Calculated properties

When a S-on-O substitution in IGZO (space group R3m, rhombohedral) (ordered model, (1 Ga + 3 Zn)-coordinated O site, neutral) is calculated with r²SCAN, the S off-site displacement Δr is 0.21 Å.